DFT results

ordered Ga0.25Al0.75P in P-43m, sodium at the gallium position (NaGa), ordered alloy, chemical potentials referenced to the elemental phases; hybrid DFT (HSE06) (remark: not checked against measurements); formation energy with Fermi level in mid gap 2.93 eV; most stable charge with Fermi level in mid gap -2 e; formation energy with Fermi level at valence band top (charge 0) 3.65 eV; formation energy with Fermi level at valence band top (charge -1) 4.27 eV; formation energy with Fermi level at valence band top (charge -2) 5.23 eV
cubic gallium phosphide, platinum interstitial (Pt_i), chemical potentials referenced to the elemental phases; r2SCAN with HSE06 band edges (remark: a lower state may be missing; not checked against measurements); formation energy with Fermi level in mid gap 2.01 eV; most stable charge with Fermi level in mid gap 0.00 e
Mg3CdTe4 in P-43m, interstitial Ag, an ordered alloy, with the pure elements as reservoirs; hybrid DFT (HSE06) (remark: a lower state may be missing; not checked against measurements); formation energy with Fermi level in mid gap 0.67 eV; most stable charge with Fermi level in mid gap 1 e; formation energy with Fermi level at valence band top (charge +1) -0.71 eV
clausthalite (lead selenide), arsenic at the lead position (AsPb), chemical potentials referenced to the elemental phases; rev-vdW-DF2 with HSE06 band edges (remark: not checked against measurements); formation energy with Fermi level in mid gap 1.53 eV; most stable charge with Fermi level in mid gap 1 e
orthorhombic antimony selenide in Pnma, hafnium at the antimony position (HfSb), Wyckoff 4c, CN = 5 (Se), d_avg = 2.84 Å, μi = μi(elemental phase); rev-vdW-DF2 with HSE06 band edges (remark: not checked against measurements); formation energy with Fermi level in mid gap -2.46 eV; most stable charge with Fermi level in mid gap 1 e
cubic gallium antimonide, platinum at the gallium position (PtGa), chemical potentials referenced to the elemental phases; rev-vdW-DF2 with HSE06 band edges (remark: an unsure finite-size correction; not checked against measurements); formation energy with Fermi level in mid gap 0.84 eV; most stable charge with Fermi level in mid gap -1 e
ordered GeSe0.25S0.75 in P-1, magnesium at the germanium position (MgGe), ordered alloy, Wyckoff position 2i, CN = 3 (S), d_avg = 2.44 Å, Δμ = 0 relative to the pure elements; rev-vdW-DF2 with HSE06 band edges (remark: not checked against measurements); formation energy with Fermi level in mid gap -1.50 eV; most stable charge with Fermi level in mid gap 0.00 e
alpha-bismuth selenide, chlorine interstitial (Cl_i), chemical potentials referenced to the elemental phases; rev-vdW-DF2 with HSE06 band edges (remark: a lower state may be missing; not converged with the cell's size; not checked against measurements); formation energy with Fermi level in mid gap 0.46 eV; most stable charge with Fermi level in mid gap 1 e